Simulation summary

r2SCAN meta-GGA gives a neutral Y vacancy (VY) (site 1 of 2) in monoclinic Y2TaNbO8 (space group C2) (relative to the pure elements, supercell of 24 atoms) (remark: doubtful: it includes the strain energy of another functional's geometry) a defect formation energy of 15.97 eV.